[r²SCAN] barium calcium zirconium oxide (Ba2CaZr3O9) (P-3m1): volume per atom = 14.6 Å^3/atom